PtSSe [Cm, no. 8] by HSE06+D3(BJ) -> theoretical HOMO-LUMO gap 0.000 eV
Sr2Zn2As3 [C2/m, no. 12], point defect Ag_Zn (site 1 of 2), 1 of 12 replaced by DFT (PBEsol) -> theoretical HOMO-LUMO gap 0.000 eV
HfPdSi [Pnma], neutral Pd interstitial, 24-atom cell by DFT (r2SCAN) -> theoretical HOMO-LUMO gap 0.000 eV
Ga8N5P3 [P3m1, no. 156], point defect C_N (site 1 of 5), 1 of 15 replaced by DFT (PBEsol) -> theoretical HOMO-LUMO gap 0.000 eV
AuSiAs [P1, no. 1], point defect V_As×, 36-atom supercell by HLE17 -> theoretical HOMO-LUMO gap 0.000 eV
Hg2Zn5Te7 [R3m], neutral Te interstitial, 42-atom cell by DFT (r2SCAN) -> theoretical HOMO-LUMO gap 0.142 eV
In2SbBi [I-42d, no. 122] by DFT (r2SCAN) -> theoretical HOMO-LUMO gap 0.015 eV
ordered WSe0.5Te1.5 [P-3m1, no. 164], point defect As_Se, 1 of 8 replaced by DFT-LDA -> theoretical HOMO-LUMO gap 0.000 eV
Cd5STe4 [Cm], Tl substituting for Cd (site 1 of 5), 1 in 15 by HSE06+D3(BJ) -> theoretical HOMO-LUMO gap 0.000 eV
KCuSe [P63/mmc], As substituting for Se, 1 in 8 by hybrid DFT (HSE06) -> theoretical HOMO-LUMO gap 0.000 eV
ordered In0.5Ga0.5P [P3m1, no. 156], point defect Ga_P× (next to 1 Ga and 3 In), 36-atom supercell by DFT-LDA -> theoretical HOMO-LUMO gap 0.000 eV
ordered In0.375Ga0.375Al0.25Sb [Cm, no. 8], point defect Ge_Ga (site 1 of 3), 1 of 9 replaced by DFT (r2SCAN) -> theoretical HOMO-LUMO gap 0.000 eV
SrSi2-type barium disilicide, point defect Si_i×, 24-atom supercell by rev-vdW-DF2 -> theoretical HOMO-LUMO gap 0.000 eV
LiF2H [R-3m, no. 166], point defect V_F×, 32-atom supercell by DFT (PBEsol) -> theoretical HOMO-LUMO gap 1.972 eV
ordered Sn0.125Ge0.125Si0.75 [Pmm2, no. 25], point defect V_Sn×, 32-atom supercell by DFT-LDA -> theoretical HOMO-LUMO gap 0.000 eV
ordered Cd0.5Zn0.5Se0.875Te0.125 [Pm, no. 6], point defect In_Zn (site 4 of 4), 1 of 8 replaced by hybrid DFT (HSE06) -> theoretical HOMO-LUMO gap 0.000 eV